We ran LDA on the neutral point defect V_Fe in intermetallic CrFe4Rh in F-43m (24-atom cell) (remark: doubtful) and found that its N(E) within ~0.4 eV of EF is 1.226 states/eV per atom, its spin polarization ratio near the Fermi energy is 9.55 %, its M_tot per cell is 18.27 μ_B and its maximum atom-resolved spin moment is 1.864 μ_B.

When the point defect N_O in lanthanum tin oxide La3SnO in R-3m (1 in 7) is calculated with HSE03, the N(E) within ~0.4 eV of EF is 0.745 states/eV per atom.

We ran PBEsol on N substituting for C in Zr3V3C in Fd-3m (1 in 4) and found that its N(E) within ~0.4 eV of EF is 1.176 states/eV per atom.

When hexagonal nickel nitride is calculated with PBEsol, the N(E) within ~0.4 eV of EF is 0.703 states/eV per atom.

We ran r2SCAN on the neutral point defect Mg_Pt in intermetallic MgPt2Ga in P4/mmm (32-atom cell) and found that its N(E) within ~0.4 eV of EF is 0.279 states/eV per atom.

When the point defect Ni_Co (next to 12 Co) in intermetallic Co3Zn in P-6m2 (16.7% Ni) is calculated with LDA, the N(E) within ~0.4 eV of EF is 1.106 states/eV per atom, the spin polarization ratio near the Fermi energy is -33.11 %, the M_tot per cell is 6.984 μ_B and the maximum atom-resolved spin moment is 1.383 μ_B.

When the neutral point defect V_Sc in magnesium scandium niobium nitride MgScNb2N4 in P2/m (32-atom cell) is calculated with r2SCAN, the N(E) within ~0.4 eV of EF is 0.305 states/eV per atom.

When the neutral point defect V_O (next to 2 Mo and 1 Nb) in niobium molybdenum oxide NbMoO4 in I-4m2 (30-atom cell) is calculated with HSE06, the N(E) within ~0.4 eV of EF is 0.179 states/eV per atom.

We ran vdW-DF on the neutral point defect V_Bi in Ge2BiGaTe5 in R3m (36-atom cell) (remark: doubtful) and found that its N(E) within ~0.4 eV of EF is 0.448 states/eV per atom.

We ran mBEEF on N substituting for C in Nb4InC2Se in P-6m2 (25% N) and found that its N(E) within ~0.4 eV of EF is 0.452 states/eV per atom.

When the neutral point defect V_Al (10-fold site) in intermetallic Ba3Al5 in P63/mmc (32-atom cell) is calculated with MS-B86bl, the N(E) within ~0.4 eV of EF is 0.458 states/eV per atom.

When the neutral point defect Vac_C (next to 5 Ti and 1 V) in Ti5VC3N3 in Pm (24-atom cell) is calculated with OFR2, the N(E) within ~0.4 eV of EF is 0.433 states/eV per atom.

We ran rev-vdW-DF2 on SrRu2GeAs in I4mm and found that its N(E) within ~0.4 eV of EF is 0.501 states/eV per atom.

When the point defect Ga_W (site 1 of 3) in W3VS7Te in P3m1 (1 in 12) is calculated with optPBE-vdW, the N(E) within ~0.4 eV of EF is 0.299 states/eV per atom, the spin polarization ratio near the Fermi energy is -12.99 %, the M_tot per cell is 3.282 μ_B and the maximum atom-resolved spin moment is 0.736 μ_B.

We ran PBEsol on the point defect Mg_La in rhombohedral LaCuO3 (25% Mg) and found that its N(E) within ~0.4 eV of EF is 0.302 states/eV per atom.

We ran r2SCAN on a neutral Fe-on-Co antisite (site 2 of 2) in Fe4CoPdNi2 in Pm (48-atom cell) and found that its N(E) within ~0.4 eV of EF is 0.618 states/eV per atom, its spin polarization ratio near the Fermi energy is -57.06 %, its M_tot per cell is 94.12 μ_B and its maximum atom-resolved spin moment is 3.188 μ_B.